Computed values

According to DFT (r2SCAN), an In atom (neighbours O at 2.06, 2.07, 2.11 and 2.38 Å; H at 1.99 Å; nearest metal Zn at 3.21 Å; 1.99 Å from the defect) at interstitial H (charge -1; as H on metal; nearest metals In at 2.0 Å, In at 2.0 Å, Zn at 2.4 Å, Zn at 2.9 Å and In at 3.1 Å) in low-density amorphous InGaZnO₄ (5.53 g/cm³) (remark: such values missed their lab check, which had only other elements; a learned potential made the glass; usually not the lowest form at this charge) has a ¹¹⁵In NQCC (C_Q) of -257 MHz and an electric field gradient asymmetry parameter of 0.73.